C6H4CuN6O2 (P21/m, no. 11) | r²SCAN+rVV10 | electron density of states mass: 16 m_e | effective density of conduction states at 300 K: 1.6e+21 per cm³ | distance to the next conduction band of its spin: 0.01 eV | hole mass: 7.6 m_e | hole mass within layers: 5.2 m_e | hole density of states mass: 6.5 m_e
Na3AcS3 (R-3) | r²SCAN+rVV10 | electron density of states mass: 0.37 m_e | effective density of conduction states at 300 K: 5.5e+18 per cm³ | distance to the next conduction band: 1.05 eV | hole mass: 3.5 m_e | hole density of states mass: 7.6 m_e | effective density of valence states at 300 K: 5.2e+20 per cm³
cesium rubidium osmium oxide Cs3RbOs2O8 (P-3m1, no. 164) | r2SCAN | electron density of states mass: 9.6 m_e | effective density of conduction states at 300 K: 7.5e+20 per cm³ | distance to the next conduction band of its spin: 0.01 eV | hole mass: 29 m_e | hole density of states mass: 16 m_e | effective density of valence states at 300 K: 1.7e+21 per cm³
calcium manganese indium oxide Ca2MnInO5 (P21, no. 4) | r²SCAN+U | electron density of states mass: 1.9 m_e | effective density of conduction states at 300 K: 6.5e+19 per cm³ | distance to the next conduction band of its spin: 0.06 eV | hole mass: 4.9 m_e | hole density of states mass: 16 m_e | effective density of valence states at 300 K: 1.7e+21 per cm³
KLiHfCl6 (P-31c) | r²SCAN+rVV10 | electron density of states mass: 17 m_e | effective density of conduction states at 300 K: 1.8e+21 per cm³ | distance to the next conduction band: 0.00 eV | hole mass: 15 m_e | hole density of states mass: 24 m_e | effective density of valence states at 300 K: 3e+21 per cm³
SrRhSbO6 (P312, no. 149) | r2SCAN | electron density of states mass: 29 m_e | effective density of conduction states at 300 K: 3.9e+21 per cm³ | distance to the next conduction band of its spin: 0.00 eV | hole mass: 2.0 m_e | hole density of states mass: 3.5 m_e | effective density of valence states at 300 K: 1.7e+20 per cm³
FeSnF4 (P21/c) | r²SCAN+U | electron density of states mass: 0.63 m_e | effective density of conduction states at 300 K: 1.3e+19 per cm³ | distance to the next conduction band of its spin: 0.99 eV | hole mass: 5.7 m_e | hole density of states mass: 5.0 m_e | effective density of valence states at 300 K: 2.8e+20 per cm³
potassium bismuth oxide K5BiO5 (C2/c, no. 15) | r2SCAN | electron density of states mass: 0.60 m_e | effective density of conduction states at 300 K: 1.2e+19 per cm³ | distance to the next conduction band: 0.73 eV | hole mass: 23 m_e | hole density of states mass: 20 m_e | effective density of valence states at 300 K: 2.3e+21 per cm³